Calculated properties

| Formula | Space group | Method | Result |
|---|---|---|---|
| MnAl2AsO8 | Cmmm | r2SCAN+U | phonon band center 454 cm^-1; first-moment Debye temperature 871 K; maximum phonon gap 0 cm^-1; ZPE 84.4 meV/atom; specific heat cv at 298 K 0.648 J g⁻¹ K⁻¹ |
| Rb2UO2Cl4·2H2O | P-1 | r²SCAN | average phonon frequency of the Rb atoms 70 cm^-1; average phonon frequency of the U atoms 128 cm^-1; average phonon frequency of the O atoms 368 cm^-1; average phonon frequency of the H atoms 1628 cm^-1; average phonon frequency of the Cl atoms 138 cm^-1 |
| BaAgTeF | P4/nmm | r2SCAN+rVV10 | average phonon frequency of the Ag atoms 65 cm^-1; average phonon frequency of the Ba atoms 96 cm^-1; average phonon frequency of the Te atoms 101 cm^-1; average phonon frequency of the F atoms 217 cm^-1 |
| Fr2CaH4 | I4/mmm | r²SCAN | average phonon frequency of the Fr atoms 42 cm^-1; average phonon frequency of the Ca atoms 163 cm^-1; average phonon frequency of the H atoms 671 cm^-1 |
| BiSbTe | #62 | r2SCAN+rVV10 | average phonon frequency of the Bi atoms 68 cm^-1; average phonon frequency of the Sb atoms 106 cm^-1; average phonon frequency of the Te atoms 87 cm^-1 |
| Ge2SbS3 | #11 | r2SCAN+rVV10 | average phonon frequency of the Ge atoms 140 cm^-1; average phonon frequency of the Sb atoms 106 cm^-1; average phonon frequency of the S atoms 222 cm^-1 |
| Zn2Sn2As3N | C2 | r²SCAN | average phonon frequency of the Zn atoms 148 cm^-1; average phonon frequency of the Sn atoms 144 cm^-1; average phonon frequency of the As atoms 174 cm^-1; average phonon frequency of the N atoms 469 cm^-1 |
| Fe2P | P-62m | r²SCAN | average phonon frequency of the Fe atoms 218 cm^-1; average phonon frequency of the P atoms 325 cm^-1 |
| BaGeB2Se6 | #1 | r²SCAN | average phonon frequency of the Ba atoms 65 cm^-1; average phonon frequency of the Ge atoms 205 cm^-1; average phonon frequency of the B atoms 539 cm^-1; average phonon frequency of the Se atoms 156 cm^-1 |
| AgAlSi3O8 | P-1 | r²SCAN | average phonon frequency of the Ag atoms 72 cm^-1; average phonon frequency of the Al atoms 483 cm^-1; average phonon frequency of the Si atoms 603 cm^-1; average phonon frequency of the O atoms 522 cm^-1 |
| ordered TiGe1.5Si0.5 | #51 | r²SCAN | average phonon frequency of the Ti atoms 238 cm^-1; average phonon frequency of the Ge atoms 175 cm^-1; average phonon frequency of the Si atoms 278 cm^-1 |
| Ba2ThS6 (barium thorium sulfide) | #137 | r2SCAN+rVV10 | average phonon frequency of the Ba atoms 81 cm^-1; average phonon frequency of the Th atoms 111 cm^-1; average phonon frequency of the S atoms 213 cm^-1 |
| KNaNdNbO5 | #129 | r²SCAN | average phonon frequency of the K atoms 103 cm^-1; average phonon frequency of the Na atoms 233 cm^-1; average phonon frequency of the Nd atoms 133 cm^-1; average phonon frequency of the Nb atoms 276 cm^-1; average phonon frequency of the O atoms 407 cm^-1 |
| ordered TiGe0.125Si0.875 | #2 | r²SCAN | average phonon frequency of the Ti atoms 247 cm^-1; average phonon frequency of the Ge atoms 204 cm^-1; average phonon frequency of the Si atoms 341 cm^-1 |
| Y2GeSe4 | #227 | r2SCAN+rVV10 | average phonon frequency of the Y atoms 137 cm^-1; average phonon frequency of the Ge atoms 130 cm^-1; average phonon frequency of the Se atoms 126 cm^-1 |
| Ru2Si | Pnma | r²SCAN | average phonon frequency of the Ru atoms 188 cm^-1; average phonon frequency of the Si atoms 304 cm^-1 |
| AgPdInO4 (silver palladium indium oxide) | #74 | r²SCAN | average phonon frequency of the Ag atoms 92 cm^-1; average phonon frequency of the Pd atoms 257 cm^-1; average phonon frequency of the In atoms 166 cm^-1; average phonon frequency of the O atoms 444 cm^-1 |
| BaTi2O5 (barium titanium oxide) | #5 | r²SCAN | average phonon frequency of the Ba atoms 104 cm^-1; average phonon frequency of the Ti atoms 320 cm^-1; average phonon frequency of the O atoms 417 cm^-1 |
| NiAu2F8 | P21/c | r2SCAN+U | average phonon frequency of the Ni atoms 223 cm^-1; average phonon frequency of the Au atoms 148 cm^-1; average phonon frequency of the F atoms 325 cm^-1 |
| Bi4SnSe7 (bismuth tin selenide) | #164 | r2SCAN+rVV10 | average phonon frequency of the Bi atoms 73 cm^-1; average phonon frequency of the Sn atoms 80 cm^-1; average phonon frequency of the Se atoms 119 cm^-1 |
| MgPt3O6 (magnesium platinum oxide) | #65 | r²SCAN | average phonon frequency of the Mg atoms 240 cm^-1; average phonon frequency of the Pt atoms 193 cm^-1; average phonon frequency of the O atoms 533 cm^-1 |
| CaBi(BO3)2 | #148 | r²SCAN | average phonon frequency of the Ca atoms 214 cm^-1; average phonon frequency of the Bi atoms 116 cm^-1; average phonon frequency of the B atoms 862 cm^-1; average phonon frequency of the O atoms 449 cm^-1 |
| AcHS | #194 | r²SCAN | average phonon frequency of the Ac atoms 94 cm^-1; average phonon frequency of the H atoms 928 cm^-1; average phonon frequency of the S atoms 204 cm^-1 |
| Ag2HgSiTe3Se | #8 | r2SCAN+rVV10 | average phonon frequency of the Ag atoms 77 cm^-1; average phonon frequency of the Hg atoms 55 cm^-1; average phonon frequency of the Si atoms 320 cm^-1; average phonon frequency of the Te atoms 110 cm^-1; average phonon frequency of the Se atoms 141 cm^-1 |
| Sr2OsH6 (strontium osmium hydride) | #225 | r²SCAN | average phonon frequency of the Sr atoms 125 cm^-1; average phonon frequency of the Os atoms 129 cm^-1; average phonon frequency of the H atoms 1077 cm^-1 |
| Ba2AuSb (barium gold antimonide) | #225 | r2SCAN+rVV10 | average phonon frequency of the Ba atoms 74 cm^-1; average phonon frequency of the Au atoms 35 cm^-1; average phonon frequency of the Sb atoms 91 cm^-1 |
| CsTlBr4 | P212121 | r2SCAN+rVV10 | average phonon frequency of the Cs atoms 47 cm^-1; average phonon frequency of the Tl atoms 83 cm^-1; average phonon frequency of the Br atoms 91 cm^-1 |
| ZnMoTeO6 | #18 | r2SCAN+rVV10 | average phonon frequency of the Zn atoms 161 cm^-1; average phonon frequency of the Mo atoms 283 cm^-1; average phonon frequency of the Te atoms 183 cm^-1; average phonon frequency of the O atoms 432 cm^-1 |
| La3AlVS7 (lanthanum aluminum vanadium sulfide) | #173 | r²SCAN | average phonon frequency of the La atoms 106 cm^-1; average phonon frequency of the Al atoms 338 cm^-1; average phonon frequency of the V atoms 202 cm^-1; average phonon frequency of the S atoms 233 cm^-1 |
| La3PtO7 | Cmcm | r²SCAN | phonon band center 288 cm^-1; first-moment Debye temperature 552 K; maximum phonon gap 0 cm^-1; ZPE 53.5 meV/atom; specific heat cv at 298 K 0.314 J g⁻¹ K⁻¹ |
| Fe(PO4)F | #15 | r2SCAN+U | phonon band center 418 cm^-1; first-moment Debye temperature 803 K; maximum phonon gap 325 cm^-1; ZPE 77.8 meV/atom; specific heat cv at 298 K 0.735 J g⁻¹ K⁻¹ |
| double perovskite Gd2MgIrO6 | - | r²SCAN | average phonon frequency of the Gd atoms 124 cm^-1; average phonon frequency of the Mg atoms 348 cm^-1; average phonon frequency of the Ir atoms 191 cm^-1; average phonon frequency of the O atoms 421 cm^-1 |